Simulation summary

1. amorphous HfO2 bearing 6.7 OH groups per square nanometer, surface Hf atom (bonded to 6 O, and to N of the adsorbate; 3.2 Å below the adsorbate-free surface's top heavy atom) beside intact adsorbed SiMe2(NMe2)2, coverage = 0.84/nm2: r²SCAN ΔSCF on r²SCAN+rVV10 geometries (remark: its lab check passed, but had no case like this; one small patch, and a learned potential made the glass; its calibration, in a metal, may not carry over; less sure for a transition metal in a compound) Hf 4f7/2 binding energy (referenced to the vacuum level of the adsorbate-free surface, calibrated to one measured line) 20.80 eV